the Ru$_{6}$ZrHf$_{5}$(010) surface (space group Cmmm) (20.5 Å film) was studied in GGA-PBEsol, where its work function equals 4.38 eV.

A thin (001)-oriented layer of AlCu$_{2}$ (about 11 Å thick, with Ag for the outermost Al) was studied in r²SCAN, where its work function equals 4.27 eV.

A (110)-oriented surface of vanadium monosulfide (VS) (space group Pnma) (6.9 Å film) was studied in HSE, where its work function equals 4.02 eV.

the BiSn$_{2}$Au(11-20) surface (space group R3m) (6.4 Å film) was studied in MVS, where its work function equals 4.06 eV.

the Hf$_{2}$YN$_{3}$(11-20) surface (space group P-3m1) (8.1 Å film) was studied in HSE, where its work function equals 2.92 eV.

Within r²SCAN, the PdLaGe$_{2}$Si(100) surface (space group I4mm) (4.4 Å film) is found to have a work function of 4.25 eV.

Within HSE, the (101) surface of CuSn4 (space group P4/nbm) (6.4 Å film) is found to have a work function of 4.19 eV.

Within r2SCAN+SOC, the InLa$_{8}$Mg$_{2}$(001) surface (space group C2/m) (7.6 Å film) is found to have a work function of 2.94 eV.

the Cu$_{5}$Ag(110) surface (space group Amm2) (5.5 Å film) was studied in AM05, where its work function equals 4.23 eV.

The (100) surface of Nb8Mn (space group I4/mmm) (19.3 Å film) was studied in r²SCAN, where its work function equals 3.75 eV.

The (001) surface of YPdAl (space group Pnma) (7.7 Å film) was studied in r²SCAN, where its work function equals 3.22 eV.

The (110) surface of TaV4Mo5 (space group P4/mmm) (8.7 Å film) was studied in GGA-PBEsol, where its work function equals 4.66 eV.

Within GGA-PBEsol, the Ni$_{5}$Co(101) surface (space group P4/mmm) (11.9 Å film) is found to have a work function of 4.76 eV.

Within GGA-PBEsol, a S$_{\mathrm{Se}}$ center (site 2 of 4) in a sheet of TiZrHf$_{2}$Se$_{8}$ (1 in 16) is found to have a work function of 5.29 eV.

Within r²SCAN, the (110) surface of Mo2C (space group Pbcn) (11.1 Å film) is found to have a work function of 3.80 eV. Measurements on Mo2C (phase not stated) find a work function of 4.74 eV.

Within HISS+SOC, the MoTaAs$_{2}$(10-10) surface (space group P-3m1) (11.5 Å film) is found to have a work function of 4.78 eV.

Within HSE, the NbAlCN(11-20) surface (space group P3m1) (4.8 Å film) is found to have a work function of 3.41 eV.

Within HSE, the Pd$_{4}$Pt$_{4}$Fe(110) surface (space group I4/mmm) (17.4 Å film) is found to have a work function of 5.07 eV.

The (010) surface of Sr3In4Ge2 (space group C2/m) (6.9 Å film) was studied in BEEF-vdW, where its work function equals 3.56 eV.

Within GGA-PBEsol, the AlCo$_{2}$Ti(100) surface (space group Imm2) (7.7 Å film) is found to have a work function of 4.24 eV.

the AuAsTe(010) surface (space group Cm) (10.0 Å film) was studied in HSE03+SOC, where its work function equals 4.77 eV.

Within HSE, the (110) surface of PtCuAl (space group F-43m) (8.2 Å film) is found to have a work function of 4.43 eV.

A (101) film of Fe4CoSi (about 11 Å thick (on the ordered crystal's own axes), with Os for the outermost Fe) was studied in GGA-PBEsol, where its work function equals 5.04 eV.

the Nb$_{2}$Ta(001) surface (space group I4/mmm) (14.8 Å film) was studied in rev-vdW-DF2, where its work function equals 3.84 eV.

Within r²SCAN, the Rh$_{2}$Cr(001) surface (space group Cmcm) (10.5 Å film) is found to have a work function of 4.96 eV.

Within SOGGA, AuBi2Te(11-20) (space group #166) (film 8.3 angstroms in thickness) is found to have a work function of 4.32 eV.

the D019 Ir$_{3}$W(0001) surface (8.8 Å film) was studied in r²SCAN, where its work function equals 5.38 eV.

Within r²SCAN, a thin (010)-oriented layer of Zn$_{5}$Ni$_{2}$La (about 7 Å thick (on the ordered crystal's own axes)) is found to have a work function of 3.90 eV.

the InPt$_{3}$(100) surface (space group I4/mmm) (8.1 Å film) was studied in BLYP, where its work function equals 4.74 eV.

A thin (0001)-oriented layer of Ni$_{9}$Pt$_{2}$Mn (about 12 Å thick ({111} on the underlying cubic axes)) was studied in HISS, where its work function equals 4.40 eV.

the Ir$_{3}$Si$_{2}$(11-20) surface (space group P-3m1) (4.0 Å film) was studied in DFT-LDA, where its work function equals 5.27 eV.

Within HSE, a thin (100)-oriented layer of Co$_{2}$YBGe (about 7 Å thick (on the ordered crystal's own axes), with Pt for the outermost Co) is found to have a work function of 4.07 eV.